{"formula": "SnGeN2", "sg": "Ima2", "case": "-1.5% biaxial strain in the (010) plane", "xc": "PBE0@PBE", "computed band gap Eg [eV]": 1.82}